Simulation summary

Task: estimate the RPBE result for Ru on Cu(111)-supported pseudomorphic bilayer Zn (one adatom) (remark: the same calculation in r2SCAN+rVV10 missed its lab check on metal adatoms; the adatom is metastable, as it's lower once it enters or rearranges the surface; functionals disagree on its spin; the added element's arrangement is assumed).
Answer: adatom binding energy relative to the free atom (negative = bound) -3.460 eV